reaction Co(CH2CHCH2)(CO)3(g) + 4 SiH2I2(g) → CoSi2(s) + 2 SiI4(g) + CH3CHCH2(g) + 3 CO(g) + 7/2 H2(g) / optB88-vdW//rev-vdW-DF2 (remark: this method missed its lab check, putting depositions too far uphill) / ΔE_elec of reaction: 0.48 eV / Gibbs free energy of reaction at 200 °C and 1 bar partial pressure of each gas: -2.11 eV / Gibbs free energy of reaction at 300 °C and 1 bar partial pressure of each gas: -2.61 eV / Gibbs free energy of reaction at 400 °C and 1 bar partial pressure of each gas: -3.10 eV
reaction 3 CoSi2(s) + [CoCl2]2(g) → 5 CoSi(s) + SiCl4(g) / rev-vdW-DF2 (remark: this method missed its lab check, putting depositions too far uphill) / ΔE_elec of reaction: -6.18 eV / Gibbs free energy of reaction at 200 °C and 1 bar partial pressure of each gas: -5.70 eV / Gibbs free energy of reaction at 300 °C and 1 bar partial pressure of each gas: -5.60 eV / Gibbs free energy of reaction at 400 °C and 1 bar partial pressure of each gas: -5.50 eV
reaction TiSi2(s) + SiH3N(CH3)2(g) → 2 SiC(s) + TiN(s) + Si(s) + 9/2 H2(g) / r2SCAN+rVV10//rev-vdW-DF2 (remark: not checked against measurements) / ΔE_elec of reaction: -2.39 eV / Gibbs free energy of reaction at 200 °C and 1 bar partial pressure of each gas: -4.68 eV / Gibbs free energy of reaction at 300 °C and 1 bar partial pressure of each gas: -5.00 eV / Gibbs free energy of reaction at 400 °C and 1 bar partial pressure of each gas: -5.34 eV
reaction Co(CO)3(NO)(g) → Co(s) + 3 CO(g) + NO(g) / r2SCAN+rVV10//rev-vdW-DF2 (remark: this method missed its lab check, putting depositions too far uphill) / ΔE_elec of reaction: 3.62 eV / Gibbs free energy of reaction at 200 °C and 1 bar partial pressure of each gas: 1.41 eV / Gibbs free energy of reaction at 300 °C and 1 bar partial pressure of each gas: 1.00 eV / Gibbs free energy of reaction at 400 °C and 1 bar partial pressure of each gas: 0.59 eV
reaction 2 [AlI3]2(g) + 1/2 [ScI3]2(g) + 6 H2(g) → Al3Sc(s) + AlI3(g) + 12 HI(g) / rev-vdW-DF2 (remark: this method missed its lab check, putting depositions too far uphill) / ΔE_elec of reaction: 13.20 eV / Gibbs free energy of reaction at 200 °C and 1 bar partial pressure of each gas: 9.57 eV / Gibbs free energy of reaction at 300 °C and 1 bar partial pressure of each gas: 8.91 eV / Gibbs free energy of reaction at 400 °C and 1 bar partial pressure of each gas: 8.26 eV
WSi2(s) formation via WCl6(g) + 7/2 SiH3N(CH3)2(g) → WSi2(s) + 3/2 SiCl4(g) + 7/2 HN(CH3)2(g) + 7/2 H2(g) / rev-vdW-DF2 (remark: this method missed its lab check, putting depositions too far uphill) / ΔE_elec of reaction: -3.87 eV / Gibbs free energy of reaction at 200 °C and 1 bar partial pressure of each gas: -5.88 eV / Gibbs free energy of reaction at 300 °C and 1 bar partial pressure of each gas: -6.31 eV / Gibbs free energy of reaction at 400 °C and 1 bar partial pressure of each gas: -6.74 eV
reaction TaBr5(g) + 9 SiH3Cl(g) → TaSi2(s) + 5/2 SiBr2(g) + 9/2 SiCl2(g) + 27/2 H2(g) / RPBE//rev-vdW-DF2 (remark: this method missed its lab check, putting depositions too far uphill) / ΔE_elec of reaction: 7.80 eV / Gibbs free energy of reaction at 200 °C and 1 bar partial pressure of each gas: 0.83 eV / Gibbs free energy of reaction at 300 °C and 1 bar partial pressure of each gas: -0.46 eV / Gibbs free energy of reaction at 400 °C and 1 bar partial pressure of each gas: -1.76 eV
reaction Rh(hfac)(CO)2(g) + 15/2 H2O2(g) → Rh(s) + 2 CF2O(g) + 5 CO2(g) + 7 H2O(g) + 2 HF(g), hfac: hexafluoroacetylacetonate / optB88-vdW//rev-vdW-DF2 (remark: this method missed its lab check, putting depositions too far uphill) / ΔE_elec of reaction: -24.32 eV / Gibbs free energy of reaction at 200 °C and 1 bar partial pressure of each gas: -29.60 eV / Gibbs free energy of reaction at 300 °C and 1 bar partial pressure of each gas: -30.63 eV / Gibbs free energy of reaction at 400 °C and 1 bar partial pressure of each gas: -31.64 eV
reaction 3 MoO2Cl2(g) → Mo(s) + 2 MoOCl3(g) + 2 O2(g) / rev-vdW-DF2 (remark: this method missed its lab check, putting depositions too far uphill) / ΔE_elec of reaction: 10.37 eV / Gibbs free energy of reaction at 200 °C and 1 bar partial pressure of each gas: 9.42 eV / Gibbs free energy of reaction at 300 °C and 1 bar partial pressure of each gas: 9.23 eV / Gibbs free energy of reaction at 400 °C and 1 bar partial pressure of each gas: 9.04 eV
reaction RuCl4(g) + 2/3 B2H6(g) → Ru(s) + 4/3 BCl3(g) + 2 H2(g) / RPBE//rev-vdW-DF2 (remark: this method missed its lab check, putting depositions too far uphill) / ΔE_elec of reaction: -3.28 eV / Gibbs free energy of reaction at 200 °C and 1 bar partial pressure of each gas: -4.32 eV / Gibbs free energy of reaction at 300 °C and 1 bar partial pressure of each gas: -4.48 eV / Gibbs free energy of reaction at 400 °C and 1 bar partial pressure of each gas: -4.65 eV
the reaction 2 CoCp2(g) + 9 AlH3(N(CH3)3)(g) → Co2Al9(s) + 9 N(CH3)3(g) + 10 C2H4(g) + 7/2 H2(g) / RPBE//rev-vdW-DF2 (remark: this method missed its lab check, putting depositions too far uphill) / ΔE_elec of reaction: -8.16 eV / Gibbs free energy of reaction at 200 °C and 1 bar partial pressure of each gas: -14.92 eV / Gibbs free energy of reaction at 300 °C and 1 bar partial pressure of each gas: -16.50 eV / Gibbs free energy of reaction at 400 °C and 1 bar partial pressure of each gas: -18.07 eV
reaction 3 Mo(CO)6(g) + 2 Si2Cl6(g) → Mo3Si(s) + 3 SiCl4(g) + 18 CO(g) / RPBE//rev-vdW-DF2 (remark: this method missed its lab check, putting depositions too far uphill) / ΔE_elec of reaction: 12.17 eV / Gibbs free energy of reaction at 200 °C and 1 bar partial pressure of each gas: 0.38 eV / Gibbs free energy of reaction at 300 °C and 1 bar partial pressure of each gas: -1.85 eV / Gibbs free energy of reaction at 400 °C and 1 bar partial pressure of each gas: -4.05 eV
the reaction Ti(N(CH3)2)4(g) + 1/2 [Al(N(CH3)2)3]2(g) + 1/2 H2(g) → TiAl(s) + 4 HN(CH3)2(g) + 3 CH3NCH2(g) / optB88-vdW//rev-vdW-DF2 (remark: this method missed its lab check, putting depositions too far uphill) / ΔE_elec of reaction: 6.76 eV / Gibbs free energy of reaction at 200 °C and 1 bar partial pressure of each gas: 2.71 eV / Gibbs free energy of reaction at 300 °C and 1 bar partial pressure of each gas: 1.91 eV / Gibbs free energy of reaction at 400 °C and 1 bar partial pressure of each gas: 1.12 eV
reaction Co(acac)2(g) + SiCl4(g) + 3 H2(g) → CoSi(s) + 2 CH2CCHCCH(g) + 4 HCl(g) + 4 H2O(g), acac: acetylacetonate / optB88-vdW//rev-vdW-DF2 (remark: this method missed its lab check, putting depositions too far uphill) / ΔE_elec of reaction: 9.62 eV / Gibbs free energy of reaction at 200 °C and 1 bar partial pressure of each gas: 5.08 eV / Gibbs free energy of reaction at 300 °C and 1 bar partial pressure of each gas: 4.19 eV / Gibbs free energy of reaction at 400 °C and 1 bar partial pressure of each gas: 3.30 eV
the reaction Ir(C2H4)2Cp(g) + 9/2 N2H4(g) → Ir(s) + 9 HCN(g) + 11 H2(g) / r2SCAN+rVV10//rev-vdW-DF2 (remark: this method missed its lab check, putting depositions too far uphill) / ΔE_elec of reaction: 11.11 eV / Gibbs free energy of reaction at 200 °C and 1 bar partial pressure of each gas: -1.42 eV / Gibbs free energy of reaction at 300 °C and 1 bar partial pressure of each gas: -3.42 eV / Gibbs free energy of reaction at 400 °C and 1 bar partial pressure of each gas: -5.45 eV
the reaction 7/2 RhSi(s) + [RhCl(PF3)2]2(g) → 7/3 Rh2P(s) + 5/6 RhP2(s) + 2 SiClF3(g) + 3/2 SiF4(g) / r2SCAN+rVV10//rev-vdW-DF2 (remark: this method missed its lab check, putting depositions too far uphill) / ΔE_elec of reaction: -11.07 eV / Gibbs free energy of reaction at 200 °C and 1 bar partial pressure of each gas: -12.83 eV / Gibbs free energy of reaction at 300 °C and 1 bar partial pressure of each gas: -13.17 eV / Gibbs free energy of reaction at 400 °C and 1 bar partial pressure of each gas: -13.49 eV